DFT results

When Bi3SeS3 (space group P21/m) is calculated with r2SCAN + spin-orbit coupling (remark: The undoped crystal's own electrons and holes change the coefficient by 10 μV/K or more up to 10²¹ per cm³ at 300 K, up to 10²¹ at 600 K and up to 10²¹ at 900 K, and the second set's often at heavier doping and lower temperature too. Those values, of which some even have their sign reversed, hang on the overlap, and on giving electrons and holes the same relaxation time. r2SCAN can close a real gap. HSE06 gives these bands no gap), the intrinsic Seebeck coefficient along the direction of highest electrical conductivity at 900 K is -8 μV K⁻¹, the intrinsic thermopower along the second most conductive direction at 300 K is -3 μV K⁻¹ and the intrinsic thermopower along the second most conductive direction at 600 K is -7 μV K⁻¹.
When monoclinic PtP2O7 (space group No. 14) is calculated with r2SCAN + spin-orbit coupling, the S (undoped, 900 K) is -994 μV K⁻¹.
When tetragonal BeCdGe2P4 (space group No. 82) is calculated with r2SCAN + spin-orbit coupling, the intrinsic Scc(600 K) is -8 μV K⁻¹.
When half-Heusler TiPtGe (space group No. 216) is calculated with HSE06 + spin-orbit coupling, the S (undoped, 900 K) is 84 μV K⁻¹.
We ran HSE06 + spin-orbit coupling on orthorhombic Cu2CdSnSe2S2 (space group No. 42) and found that its intrinsic a-axis thermopower at 600 K is -572 μV K⁻¹, its intrinsic a-axis thermopower at 900 K is -355 μV K⁻¹, its Sb (undoped, 600 K) is -384 μV K⁻¹, its Sb (undoped, 900 K) is -240 μV K⁻¹, its intrinsic Scc(600 K) is -519 μV K⁻¹ and its intrinsic Scc(900 K) is -338 μV K⁻¹.
When Pb9TiO11 (space group P4) is calculated with r2SCAN + spin-orbit coupling, the intrinsic a-axis thermopower at 900 K is -928 μV K⁻¹ and the intrinsic Scc(900 K) is -629 μV K⁻¹.
We ran r2SCAN + spin-orbit coupling on monoclinic Sb2Se3 (space group No. 12) (remark: The undoped crystal's own electrons and holes change the coefficient by 10 μV/K or more up to 10¹⁸ per cm³ at 600 K and up to 10¹⁹ at 900 K, and the second set's often at heavier doping and lower temperature too. Those values, of which some even have their sign reversed, hang on the gap, and on giving electrons and holes the same relaxation time. r2SCAN usually makes a gap too narrow. HSE06 gives these bands a gap of 0.75 eV) and found that its intrinsic thermopower along the second most conductive direction at 900 K is -145 μV K⁻¹.
When TaNiP2 (space group Pnma) is calculated with r2SCAN + spin-orbit coupling (remark: The undoped crystal's own electrons and holes change the coefficient by 10 μV/K or more up to 10²¹ per cm³ at 300 K, up to 10²¹ at 600 K and up to 10²¹ at 900 K, and the second set's often at heavier doping and lower temperature too. Those values hang on the overlap, and on giving electrons and holes the same relaxation time. r2SCAN can close a real gap), the S (undoped, 300 K) is 9 μV K⁻¹, the S (undoped, 600 K) is 8 μV K⁻¹ and the S (undoped, 900 K) is 5 μV K⁻¹.
We ran r2SCAN + spin-orbit coupling on triclinic TeS (space group No. 1) (remark: The undoped crystal's own electrons and holes change the coefficient by 10 μV/K or more up to 10¹⁸ per cm³ at 900 K, and the second set's often at heavier doping and lower temperature too. Those values hang on the gap, and on giving electrons and holes the same relaxation time. r2SCAN usually makes a gap too narrow. HSE06 gives these bands a gap of 1.33 eV) and found that its S (undoped, third-best conducting axis, 900 K) is -47 μV K⁻¹.
When orthorhombic Ba2CdAs2 (space group No. 36) is calculated with r2SCAN + spin-orbit coupling (remark: The undoped crystal's own electrons and holes change the coefficient by 10 μV/K or more up to 10¹⁸ per cm³ at 900 K, and the second set's often at heavier doping and lower temperature too. Those values hang on the gap, and on giving electrons and holes the same relaxation time. r2SCAN usually makes a gap too narrow. HSE06 gives these bands a gap of 1.03 eV), the intrinsic a-axis thermopower at 600 K is -9 μV K⁻¹.
When orthorhombic Ru2Si3 is calculated with r2SCAN + spin-orbit coupling (remark: The undoped crystal's own electrons and holes change the coefficient by 10 μV/K or more up to 10¹⁸ per cm³ at 900 K, and the second set's often at heavier doping and lower temperature too. Those values hang on the gap, and on giving electrons and holes the same relaxation time. HSE06 gives these bands a gap of 1.08 eV), the S (undoped, 300 K) is 650 μV K⁻¹.
We ran HSE06 + spin-orbit coupling on tetragonal KAuSe2 (space group No. 127) and found that its S (undoped, 900 K) is -451 μV K⁻¹.
We ran r2SCAN + spin-orbit coupling on PbSnTe2 (space group R3m) (remark: The undoped crystal's own electrons and holes change the coefficient by 10 μV/K or more up to 10¹⁹ per cm³ at 300 K, up to 10²⁰ at 600 K and up to 10²⁰ at 900 K, and the second set's often at heavier doping and lower temperature too. Those values, of which some even have their sign reversed, hang on the gap, and on giving electrons and holes the same relaxation time. r2SCAN usually makes a gap too narrow. HSE06 gives these bands a gap of 0.16 eV) and found that its intrinsic a-axis thermopower at 900 K is -6 μV K⁻¹.
We ran HSE06 + spin-orbit coupling on trigonal MoSeS (space group No. 164) and found that its intrinsic a-axis thermopower at 600 K is -118 μV K⁻¹ and its intrinsic Scc(600 K) is -773 μV K⁻¹.
We ran r2SCAN + spin-orbit coupling on orthorhombic Pb3O4 (space group No. 55) and found that its S (undoped, 600 K) is 12 μV K⁻¹.
When orthorhombic LaS2 is calculated with HSE06 + spin-orbit coupling, the intrinsic a-axis thermopower at 600 K is -106 μV K⁻¹, the Sb (undoped, 600 K) is -1092 μV K⁻¹ and the intrinsic Scc(600 K) is -331 μV K⁻¹.
When hexagonal AgCuGa2O4 (space group No. 187) is calculated with r2SCAN + spin-orbit coupling (remark: The undoped crystal's own electrons and holes change the coefficient by 10 μV/K or more up to 10¹⁹ per cm³ at 600 K and up to 10²⁰ at 900 K, and the second set's often at heavier doping and lower temperature too. Those values, of which some even have their sign reversed, hang on the gap, and on giving electrons and holes the same relaxation time. r2SCAN usually makes a gap too narrow. HSE06 gives these bands a gap of 1.64 eV), the intrinsic a-axis thermopower at 300 K is -500 μV K⁻¹ and the intrinsic Scc(300 K) is -1007 μV K⁻¹.
When orthorhombic HfP2 (space group No. 62) is calculated with r2SCAN + spin-orbit coupling (remark: The undoped crystal's own electrons and holes change the coefficient by 10 μV/K or more up to 10²¹ per cm³ at 300 K, up to 10²¹ at 600 K and up to 10²¹ at 900 K, and the second set's often at heavier doping and lower temperature too. Those values, of which some even have their sign reversed, hang on the overlap, and on giving electrons and holes the same relaxation time. r2SCAN can close a real gap. HSE06 gives these bands no gap), the S (undoped, 300 K) is 1 μV K⁻¹.
When monoclinic NaSbS2 is calculated with r2SCAN + spin-orbit coupling, the intrinsic Seebeck coefficient along the direction of highest electrical conductivity at 600 K is -81 μV K⁻¹ and the intrinsic thermopower along the second most conductive direction at 600 K is -189 μV K⁻¹.
We ran r2SCAN + spin-orbit coupling on monoclinic SnBS3 (space group No. 14) and found that its intrinsic Seebeck coefficient along the direction of highest electrical conductivity at 900 K is -896 μV K⁻¹ and its intrinsic thermopower along the second most conductive direction at 900 K is -578 μV K⁻¹.
When monoclinic AgBiSnS3 (space group No. 11) is calculated with HSE06 + spin-orbit coupling, the S (undoped, 600 K) is -18 μV K⁻¹.
We ran HSE06 + spin-orbit coupling on tetragonal Bi2WO6 (space group No. 136) and found that its S (undoped, 900 K) is 10 μV K⁻¹.
We ran r2SCAN + spin-orbit coupling on monoclinic Bi3SbSe6 (space group No. 11) (remark: The undoped crystal's own electrons and holes change the coefficient by 10 μV/K or more up to 10¹⁸ per cm³ at 600 K and up to 10¹⁹ at 900 K, and the second set's often at heavier doping and lower temperature too. Those values, of which some even have their sign reversed, hang on the gap, and on giving electrons and holes the same relaxation time. r2SCAN usually makes a gap too narrow. HSE06 gives these bands a gap of 0.86 eV) and found that its intrinsic Seebeck coefficient along the direction of highest electrical conductivity at 300 K is -694 μV K⁻¹ and its intrinsic thermopower along the second most conductive direction at 300 K is -574 μV K⁻¹.
We ran r2SCAN + spin-orbit coupling on monoclinic Ca2VN3 (space group No. 15) and found that its S (undoped, third-best conducting axis, 900 K) is -24 μV K⁻¹.
We ran HSE06 + spin-orbit coupling on tetragonal HfGeTe (space group No. 129) and found that its intrinsic a-axis thermopower at 300 K is 2 μV K⁻¹, its intrinsic a-axis thermopower at 600 K is 2 μV K⁻¹, its intrinsic a-axis thermopower at 900 K is 5 μV K⁻¹, its intrinsic Scc(300 K) is -7 μV K⁻¹, its intrinsic Scc(600 K) is -14 μV K⁻¹ and its intrinsic Scc(900 K) is -18 μV K⁻¹.
We ran HSE06 + spin-orbit coupling on monoclinic SrCuSbTe3 (space group No. 11) and found that its S (undoped, third-best conducting axis, 600 K) is -279 μV K⁻¹ and its S (undoped, third-best conducting axis, 900 K) is 9 μV K⁻¹.
When hexagonal InS (space group No. 187) is calculated with HSE06 + spin-orbit coupling, the intrinsic Scc(900 K) is 33 μV K⁻¹.
We ran r2SCAN + spin-orbit coupling on rhombohedral ordered Cd0.8Zn0.2Te (space group No. 160) (remark: The undoped crystal's own electrons and holes change the coefficient by 10 μV/K or more up to 10¹⁸ per cm³ at 900 K, and the second set's often at heavier doping and lower temperature too. Those values hang on the gap, and on giving electrons and holes the same relaxation time. r2SCAN usually makes a gap too narrow. HSE06 gives these bands a gap of 1.28 eV) and found that its intrinsic Scc(600 K) is -640 μV K⁻¹ and its intrinsic Scc(900 K) is -391 μV K⁻¹.
When orthorhombic Y3AlC3 (space group No. 51) is calculated with HSE06 + spin-orbit coupling, the intrinsic a-axis thermopower at 300 K is 4 μV K⁻¹, the intrinsic a-axis thermopower at 600 K is 1 μV K⁻¹ and the intrinsic a-axis thermopower at 900 K is -5 μV K⁻¹.
When orthorhombic Ag3(PF6)F2 (space group No. 21) is calculated with r2SCAN + spin-orbit coupling (remark: The holes are so heavy that they may hop rather than move in bands, which the calculation assumes), the S (undoped, 900 K) is -952 μV K⁻¹.
When orthorhombic ordered Bi2Se1.5S1.5 (space group No. 26) is calculated with r2SCAN + spin-orbit coupling (remark: The undoped crystal's own electrons and holes change the coefficient by 10 μV/K or more up to 10¹⁹ per cm³ at 900 K, and the second set's often at heavier doping and lower temperature too. Those values hang on the gap, and on giving electrons and holes the same relaxation time. r2SCAN usually makes a gap too narrow. HSE06 gives these bands a gap of 1.11 eV), the Sb (undoped, 600 K) is -93 μV K⁻¹ and the Sb (undoped, 900 K) is -97 μV K⁻¹.
We ran HSE06 + spin-orbit coupling on monoclinic ordered SnTe0.25S0.75 (space group No. 6) and found that its S (undoped, 300 K) is 123 μV K⁻¹ and its S (undoped, 900 K) is 34 μV K⁻¹.